Simulation summary

r2SCAN, from the optical spectrum predicts that TaNi2Rh (I4/mmm) has a plasma energy of the free electrons of 3.26 eV. r2SCAN gives monoclinic MnFeSi2 (P2_1) a volume of 11 Å³/atom. r2SCAN gives tetragonal Sc2RuCu (P4/mmm) a root-mean-square Fermi velocity of 5.19 10⁵ m/s, a plasma frequency along a of 4.58 eV, a plasma frequency along b of 4.58 eV and a plasma frequency along c of 6.15 eV. AMSET without the carriers' screening of phonons (r2SCAN's bands fitted to HSE06's, with spin-orbit coupling) gives monoclinic Cu2Al2Te3S (C2) a Seebeck coefficient with 10¹⁹ electrons per cm³ at 900 K by AMSET of -302 μV/K, a rate at which polar phonons scatter electrons in the pure crystal at 900 K of 63.2 per ps and a share of polar phonons in the pure crystal's scattering of electrons at 900 K of 94 %. r2SCAN with independent particles and HSE06's gap, where absorption reaches 1 per μm gives zircon-type LuVO4 (I41/amd) (gap: HSE06, wavelength: 589, thickness: 500) a photon energy at which absorption reaches 1 per μm of 4.81 eV. r2SCAN+rVV10 predicts that monoclinic ZrSe3 (P2_1/m) has a magnetic moment of 0.0 μB/atom. DFT (HSE06) predicts that trigonal CaMn2As2 (P-3m1) (start: HSE06) has a band gap of the HSE06 run from which G0W0 starts of 1.00 eV. ensemble Monte Carlo (on r2SCAN's valleys corrected by HSE06) predicts that trigonal AlSiTe3 (P-31m) (remark: with couplings borrowed from higher states) has a fall of the electrons' velocity between the field of its maximum and twice that field of 11 %, a maximum drift velocity of electrons of 0.66 10⁷ cm/s, a field at which electrons reach 90% of their maximum velocity of 65 kV/cm, an electron mobility along the field by Monte Carlo of 140 cm²/(V s), a mean energy of electrons at 100 kV/cm of 0.129 eV and a mean velocity of electrons over their first 50 nm at 100 kV/cm of 0.72 10⁷ cm/s. r2SCAN predicts that the (100) surface plane of tetragonal Cu5GeP (P4/mmm) has a work function of 4.5 eV. r2SCAN gives monoclinic Sc2WC2 (C2/m) (remark: the magnetic order is undecided) a largest atomic moment of 0.10 μB, a magnetisation of 0.06 T and a size of the spin polarisation at Fermi level of 26 %. HSE06 predicts that tetragonal Ba8Zr3Sb4O24 (I4/mmm) has a calculated band gap of 5.2 eV. r2SCAN predicts that monoclinic Lu2O2(O2) (C2/m) (remark: without LO-TO splitting) has a highest zone-center phonon of 914 cm-1.